Computed values

Calculations on La3CdO4 (space group Pm-3m) with HSEsol yield a D(E) averaged from about 0.4 eV below to about 0.4 eV above EF of 0.285 states/eV per atom.
Calculations on BeZnTeS (space group Cm) with PET-OMat-S (machine-learned potential) yield a transverse acoustic velocity vT in polycrystalline form of 2.729 km/s and a θD from elastic constants of 325.3 K.
With r²SCAN+D3(BJ)-ATM, we obtain for In2Ga4Te3S3 (space group Cm) a formation enthalpy of -0.6 eV/atom.
Calculations on the Cs2SrZn2S4 (010) surface (space group C2/m) (4.1 Å thick film) with r2SCAN yield a γ_surf of 0.4 J/m².
With TM, we obtain for a Hg-on-Zn substitution (8-fold site) in Sr2Ag4Zn3In (space group C222) (on 1 of 9 sublattice sites) (remark: doubtful: it includes the strain energy of another functional's geometry) a substitution energy E_sub of -0.4 eV.
With optB86b-vdW, we obtain for a neutral Si vacancy in Pd4Ni2Ge2Si (space group Amm2) (36-atom cell, from the pure elements) (remark: doubtful: it includes the strain energy of another functional's geometry) an energy of formation of 3.2 eV.
Calculations on a neutral native Se interstitial in Cr3GaTiSe8 (space group R3m) (calculated in a cell of 26 atoms) with LDA (remark: doubtful: the moment doesn't fit the electron count, so bands are partly filled on this k-mesh) yield a total magnetic moment per cell of 17.76 μ_B and a largest local spin magnetic moment μ_spin of 3.262 μ_B.
With HSE06+D3(BJ), we obtain for an atomically thin sheet of KOsOBr4 (space group C2/m) (2 layers thick) (remark: doubtful) a net magnetization of 0.1 Bohr magnetons per atom.